Compound & Case & Method & Remark & Result \\
\hline
one Sr atom on substrate-free monolayer 1H-MoSe$_2$ with a Mo-centred vacancy complex that includes all six Se neighbours, three from each face & where it lands & r2SCAN+rVV10 & this method missed its lab check & vertical distance from the sheet midplane 1.85 Å \\
1T-TiS$_2$ monolayer, free-standing, with adjacent upper-face and lower-face S vacancies at minimum separation and one V atom & at its deepest site & r2SCAN+rVV10 & a lower state that displaces an atom of the sheet isn't counted & vertical distance from the sheet midplane 1.23 Å; V Bader charge 1.21 e; r$_{min}$(V–S) 2.26 Å; r$_{min}$(V–Ti) 2.63 Å \\
single Hf atom on free-standing monolayer 1H-MoTe$_2$ with a single Mo vacancy & where it lands & r2SCAN+rVV10 & this method missed its lab check & vertical distance from the sheet midplane 0.00 Å \\
one Pb atom on free-standing monolayer 1H-MoS2 with a 21.8° tilt boundary of pentagons and heptagons, with Mo-Mo bonds & at the transition state for passing through & r2SCAN+rVV10 & - & vertical distance from the sheet midplane 0.00 Å; Pb Bader charge 0.49 e; r$_{min}$(Pb–Mo) 2.53 Å; r$_{min}$(Pb–S) 2.60 Å; E$_{def}$ of the sheet 3.19 eV \\
single Ne atom on free-standing graphene, divacancy with 4 rim C → N substitutions & in its physisorption well & r2SCAN+rVV10 & - & distance d from the membrane midplane 2.46 Å; lateral dist. to defect center 0.47 Å; Bader charge q on the Ne atom -0.01 e; smallest separation between the guest neon and any nitrogen atom of the host sheet 3.10 Å; smallest separation between the guest neon and any carbon atom of the host sheet 3.35 Å; maximum atomic displacement Δr$_{max}$ within the membrane 0.02 Å \\
lone tin atom on a free-standing one-layer 1T-HfSe$_2$ membrane with two Se vacancies, one in each face and as near each other as possible & where it lands & r2SCAN+rVV10 & this method missed its lab check & vertical distance from the sheet midplane 2.03 Å \\
one Pt atom on free-standing single-layer 1H-MoS$_2$ with 2 S vacancies at nearest separation across the two faces, at +4% (tensile) biaxial strain & at the transition state for passing through & r2SCAN+rVV10 & - & vertical distance from the sheet midplane 1.22 Å; Pt Bader charge -0.67 e; r$_{min}$(Pt–Mo) 2.49 Å; E$_{def}$ of the sheet 1.19 eV \\
one C atom on free-standing graphene with a trivacancy & where it lands & r2SCAN+rVV10 & bonds of the sheet break open & distance d from the membrane midplane 0.00 Å; Bader charge q on the C atom -0.10 e; magnetic moment in the PAW sphere of C 0.00 μB; shortest distance from the guest C to the sheet's C 1.41 Å; maximum atomic displacement Δr$_{max}$ within the membrane 0.37 Å; total magnetic moment 0.00 μB \\
one V atom on substrate-free monolayer 1H-WSe$_2$ with a W-centred vacancy complex that includes all six Se neighbours, three from each face & where it lands & r2SCAN+rVV10 & this method missed its lab check & vertical distance from the sheet midplane 0.03 Å \\
Sn/1H-MoS$_2$ free-standing monolayer with one S2 double vacancy, both S atoms of a column removed (one Sn atom) & at the transition state for passing through & r2SCAN+rVV10 & - & vertical distance from the sheet midplane 0.99 Å; Hirshfeld spin moment of Sn 0.00 μB \\